Calculated properties

We ran r2SCAN+rVV10 on a shorted capacitor of tetragonal (P4mm) BaTiO3 (001) between SrO-ended SrRuO3(001) electrodes (17 cation planes thick, ending in TiO2, at -0.6% biaxial strain, cubic perovskite SrRuO3 strained to fit the film, abrupt single-domain model, planes counted from the interface that the polarization points away from) (remark: not checked against measurements) and found that its Fermi-level density of states of cation layer 13 is 0.00012 per eV per cation, its Fermi-level density of states of cation layer 14 is 1.7e-05 per eV per cation, its Fermi-level density of states of cation layer 15 is 0.0021 per eV per cation, its Fermi-level density of states of cation layer 16 is 0.0011 per eV per cation and its Fermi-level density of states of cation layer 17 is 0.046 per eV per cation.